- ordered ZnS₀.₅Se₀.₅ (space group R3m, No. 160), (112̄0)-oriented surface, 5.9 Å film: HSE06@PBE calculated band gap 3.15 eV
- BN (space group P6̄m2, No. 187), two-dimensional (2D) nanosheet, 2 layers: r²SCAN+rVV10 mean electron mass 0.48 m_e
- HfSn3Se6S2, sheet: DFT (PBEsol) ionization energy 6.07 eV
- AsPTe₃, neutral Te-on-P antisite (Te_P) in a sheet, 30-atom cell, from the pure elements: DFT-LDA (remark: doubtful) defect formation energy 0.77 eV
- NiFePdCo (space group P31m): EAM (force field) volume 12.3 Å³/atom
- LiPd₂Sn (space group Fm3̄m, No. 225), Fe substitutional on Pd (Fe_Pd), 1 in 16: DFT (r2SCAN) substitution energy 1.66 eV
- Pb₂CGe (space group R3m, No. 160), (112̄0)-oriented surface, 8.2 Å film: DFT (PBE) surface energy -0.06 J/m2
- Ta₂NbWAl₁₂ (space group Pmmm, No. 47), neutral Al vacancy (V_Al) (site 6 of 6), 32-atom cell, from the pure elements: DFT (PBEsol) defect formation energy 2.11 eV
- FeB-type TiSi (space group Pnma, No. 62), vanadium substitutional on Ti, 6.25% V: DFT (PBE) density of states within about 0.4 eV of the Fermi level 0.443 states/eV per atom
- ordered Sn₀.₂₅Si₀.₇₅ (space group P6̄m2, No. 187): DFT (PBE) lattice constant a 4.054 Å, lattice constant c 13.44 Å
- FeCoNi2B2 (space group Fmm2), (110) surface, 5.4 Å film: DFT (PBE) mean distance to the nearest neighbour 2.032 Å, distance between the film's outermost nuclei 4.591 Å, shortest distance between two atoms 1.951 Å
- CdAgPO4 (space group Cmcm): DFT-LDA volume 12.0 Å³/atom